Calculated properties

- CaFe2Al3 (space group Cmcm, No. 63), neutral iron vacancy defect (Vac_Fe), 24-atom cell, from the pure elements: WC (remark: doubtful: it includes the strain energy of another functional's geometry) formation energy 1.68 eV
- Cd3HgSe4 (space group Pmn21, No. 31), (110) surface plane, 11.3 Å film: LDA theoretical minimum direct energy gap 0.887 eV
- K3NbSe2Te2 (space group Fmm2, No. 42), (110) surface plane, 16.2 Å film: r2SCAN+D3(BJ) specific surface energy 0.30 J/m2
- La3CoGa3Ge2 (space group P-62m), (10-10) surface, 6.2 Å film: r2SCAN workfunction 2.94 eV
- VWSi4 (space group P4/mmm, No. 123): r2SCAN lattice parameter a 3.168 Å, length of lattice vector c 7.774 Å
- Si2CSn (space group Fmm2): PBEsol (remark: without LO-TO splitting) highest phonon wavenumber at q = 0 (without LO–TO splitting) 686 cm-1
- In2Ga3PAs4 (space group Cm, No. 8), cadmium-on-indium substitution (Cd_In) (next to 3 As and 1 P), 1 in 6: HSE06 theoretical max. energy gap near E_F 0.844 eV, theoretical highest occupied to lowest unoccupied eigenvalue gap 0.000 eV
- MoN (space group P63/mmc, No. 194), gadolinium-on-molybdenum substitution (Gd_Mo) (site 1 of 2), 1 in 16: PET-OMat-S (machine-learned potential) substitutional energy -0.90 eV